First-principles data

With PET-OMat-S (machine-learned potential), we obtain for Al2GaInSb2As2 in No. 6 a bulk modulus K of 50 GPa.